compound  space group  case  theory  average screening-induced shift of the selenium 3d5/2 level [eV]
KHf4Se8  R-3m  element: Se  r²SCAN  0.40